Simulation summary

Compound & Space group & Case & Theory & Remark & Result \\
\hline
orthorhombic SrCuCo2F8 & No. 65 & - & r²SCAN+rVV10 & doubtful & hole mass (harmonic mean over directions) 8.985 m_e \\
SrRh6Ge3Si & P-6m2 & neutral C interstitial, 33-atom cell, from the pure elements & r2SCAN & - & defect formation energy 2.1 eV \\
rhombohedral BaIrGa2 & No. 166 & - & HSE12 & - & theoretical band gap 0.0 eV \\
stannite Cu2HgSiTe4 & I-42m & Bi substituting for Te, 1 in 16 & r2SCAN & - & lattice constant a 6.148 Å; lattice constant c 11.92 Å; mean distance from the doped site to its 4 nearest neighbours 2.687 Å; change in volume per atom 0.488 % \\
orthorhombic AlGaTiO5 & No. 36 & - & MACE-MPA-0 (machine-learned potential) & - & shear modulus (Hill average) 71.46 GPa; Young's modulus (Hill average) 186.1 GPa; highest zone-centre vibration of the computed cell 836.1 cm⁻¹; energy of mixing from Al2TiO5 and Ga2TiO5 in the Cmcm structure 4.257 meV/atom; Poisson's ratio (Hill average) 0.302; longitudinal speed of sound in a polycrystal 7.712 km/s \\
trigonal Ca2Ag6Zn & No. 164 & - & PBEsol+D3 & doubtful: it includes the strain energy of another functional's geometry & energy of formation -0.3 eV/atom \\
CrRu3 & P-6m2 & (11-20) surface, 8.0 Å film & vdW-DF-cx & - & work function 4.6 eV \\
monoclinic IrSn4 & No. 12 & neutral Ir-site vacancy, 30-atom supercell & HSE06 & - & density of states within about 0.4 eV of the Fermi level 0.332 states/eV per atom \\
Zr5Sb3P & P63/mcm & neutral Sb-on-Zr antisite (17-fold site), 36-atom cell, from the pure elements & PBEsol & - & defect formation energy 3.6 eV \\
orthorhombic ScNiGa2 & No. 63 & - & vdW-DF3-opt1 & - & density of states within about 0.2 eV of the Fermi level 0.400 states/eV per atom \\
monoclinic Sc6N5 (1 1 0) & No. 12 & 13.6 Å slab & HSE06 & doubtful: it includes the strain energy of another functional's geometry & surface energy 2.2 J/m2 \\
rhombohedral Mg3InAlO6 & No. 160 & Cl on the O site (site 3 of 6), 1 out of 18 & SCAN+rVV10 & - & theoretical widest gap near the Fermi level 2.558 eV; theoretical gap between filled and empty levels 0.000 eV \\
Ta4SnC2As & P-6m2 & (11-20) surface, 8.1 Å film & HSE06 & - & theoretical band gap 0.0 eV \\
tetragonal AgZn2MnS4 & No. 121 & Al on the Zn site, 1 out of 8 & vdW-DF-C09 & doubtful: it includes the strain energy of another functional's geometry & substitution energy -1.3 eV \\
monoclinic Pt6Pd4Si5 & No. 5 & Co on the Pt site (site 5 of 6), 1 out of 12 & r²SCAN+rVV10 & doubtful: it includes the strain energy of another functional's geometry & substitution energy 0.9 eV \\
rhombohedral ZnReF6 & No. 148 & - & PBEsol & - & lowest optical phonon at the zone centre (negative if imaginary) 106.8 cm⁻¹ \\
tetragonal HfMn3Pt12 & No. 123 & neutral Pt-site vacancy (site 2 of 5), 32-atom supercell & PBEsol & - & density of states within about 0.4 eV of the Fermi level 0.764 states/eV per atom; spin polarisation near the Fermi level 29.53 %; largest spin moment on one atom 3.855 μB \\
hexagonal Mg2RhSn & No. 194 & Au on the Rh site, 1 out of 8 & r2SCAN & - & density of states within about 0.4 eV of the Fermi level 0.285 states/eV per atom \\
Sc2Se & P63/mmc & - & HSE12s & - & density of states within about 0.2 eV of the Fermi level 1.383 states/eV per atom \\
trigonal NbFe8Al3 & No. 156 & neutral Al-site vacancy (next to 3 Al, 12 Fe and 1 Nb), 36-atom supercell & PBEsol+DMFT & - & largest lasting moment of a d shell in the paramagnet 1.211 μB; largest instantaneous moment of a d shell 2.112 μB \\
tetragonal Fr5AuBr4 (1 0 0) & No. 139 & 7.8 Å slab & HSE06 & - & electron affinity 1.9 eV \\
orthorhombic Pt3Sb2 (1 1 0) & No. 72 & 11.1 Å slab & MVS & - & density of states within about 0.2 eV of the Fermi level 0.396 states/eV per atom \\
monoclinic Ge7Si2C3 & No. 8 & neutral Si on the Ge site (site 4 of 7), 36-atom supercell & r2SCAN & - & mean outward shift of the defect site's first shell of neighbours -0.077 Å; largest shift of a host atom 0.087 Å \\
cubic GaAlGe (1 1 0) & No. 216 & 6.6 Å slab & MACE-MPA-0 (machine-learned potential) & - & surface energy 0.5 J/m2 \\